GW (G0W0 from r2SCAN) predicts that CaTl₂I₄ in C2/m (uniaxially strained by -2.4% along [010]) has a calculated Eg of 3.90 eV.